crystal, space group, theory, remark, formation energy [eV/atom]
Al2HfZn3, P4/mmm, r2SCAN, -, -0.06
BaTl2Te4, Cccm, PET-OMat-S (machine-learned potential), -, -0.58
LaAuSi2, R-3m, AM05, -, -0.56
Sr6Al4As5P3, P1, MS-B86bl, doubtful: it includes the strain energy of another functional's geometry, -1.03